Calculated properties

formula & symmetry & theory & magnetic moment [μB per atom] \\
\hline
LiNi4CoO6 & C2/m, #12 & r²SCAN+rVV10 & 0.0 \\